Computed values

* amorphous SiO2 with 4.1 OH per nm², reaction Ru(tmm)(CO)3 → Ru(tmm)(CO)2* + CO (Ru(tmm)(CO)3 = tricarbonyl(trimethylenemethane)ruthenium) at a full inhibitor layer of (3-aminopropyl)triethoxysilane (bound by APTES + H* → SiC7H18NO2* + C2H6O; 1.4 per nm²), less one molecule per cell,, 1.45 nm² cell: rev-vdW-DF2//r²SCAN+rVV10 (remark: not checked against measurements; one patch of a glass that a learned potential made; the slab has a lower form) TS energy relative to separated reactants 1.07 eV, activation energy from the adsorbed state 1.77 eV, change in transition-state energy on inhibition, inhibited minus uninhibited, most favourable site on each surface -0.02 eV, adsorbed-product state energy with respect to the isolated reactants 0.83 eV, ΔE, separated reactants → separated products 1.17 eV